DFT results

Cd2TeSe (space group Cm) (-3% [010] uniaxial strain) was studied in vdW-DF-cx, where its mean electron mass equals 0.06 electron masses.

Within DFT-PBEsol, Hf4Zr2CN5 (space group Cm) is found to have an energy of formation of -1.83 eV per atom.

Within DFT-PBEsol, ReRu (space group P3m1) is found to have a lattice constant a of 2.726 Å, a lattice constant c of 21.66 Å, a density of 17.11 g/cm³, a mean distance to the nearest neighbour of 2.662 Å, a shortest distance from Re to its first shell of neighbours of 2.642 Å and a longest distance from Re to its first shell of neighbours of 2.740 Å.

Within DFT-PBEsol, Sr2TiSnO6 (space group I4/m) is found to have a volume of 12.5 Å³ per atom.

Within DFT-PBE, Na5CoSO2 (space group P4/mmm) ((001)-plane biaxial strain: -1.5%, cell clamped out of plane) is found to have a net moment of 0.22 μB per atom.

Within DFT-PBE, Hf2Nb (space group P-3m1) (at 1 GPa) is found to have a density of states within about 0.2 eV of the Fermi level of 0.970 states/eV per atom.

As measured, BaSe (Fm-3m) has an electronic permittivity of 4.97 (rock-salt) and a refractive index of 2.268 (B1, at 589 nm). rocksalt BaSe was studied in DFT (LDA), where its mean electronic relative permittivity equals 5.743, its long-wavelength refractive index (mean over directions) equals 2.397 and its birefringence (extraordinary less ordinary index) equals 0.000.

Within DFT-PBEsol, MgZnS2 (space group P-4m2) is found to have a calculated band gap of 2.55 eV.